Simulation summary

With scalar-relativistic r2SCAN, we obtain for the N–Pt pair (neutral atoms, isolated) (lowest-energy electronic state found) an energy of the next electron configuration found above the lowest (0.35 Å apart) of 0.54 eV, an energy of the next electron configuration found above the lowest (0.45 Å apart) of 0.50 eV, an energy of the next electron configuration found above the lowest (0.6 Å apart) of 0.25 eV and an energy of the next electron configuration found above the lowest (1.5 Å apart) of 0.98 eV. With PBEsol ΔSCF on r2SCAN+rVV10 geometries, we obtain for an N atom (bonded to 2 H, and to 2 Ir of the surface) of intact adsorbed NH2 on clean (111) surface of iridium (surface coverage 0.98 nm⁻²) (remark: not checked against measurements) a core-level N 1s binding-energy shift (relative to N bonded to 3 H in gaseous NH3, after adding the adsorbate-free surface's work function) of -1.31 eV. Calculations on a free-standing (110) film of 8 cation layers cut from monoclinic (P21/c) Hf0.5Zr0.5O2 (Hf and Zr in alternate planes, with 1 × (O replaced by 2 F) on each face per 38 Å² cell) with r2SCAN+rVV10 (remark: not checked against measurements) yield a spacing between cation layers 7 and 8 (counted from the face with the higher vacuum level) of 1.413 Å. Calculations on the reaction N-[C4H8O]* + Hf(OtBu)4 → N-Hf(OtBu)3* + [C4H8O]OtBu* (Hf(OtBu)4 = tetrakis(tert-butoxo)hafnium) at a full inhibitor layer of butanal (bound by butanal → C4H8O*; 0.9 per nm²) on a-Si3N4 with 4.3 NH2/nm² and 4.3 NH/nm² (1.16 nm² periodic slab model) with rev-vdW-DF2//r2SCAN+rVV10 (remark: not checked against measurements; its edge-sharing tetrahedra may be unusually reactive; one patch of a glass that a learned potential made; the slab has a lower form) yield a reaction energy (from the separated reactants to the adsorbed products) of 0.38 eV.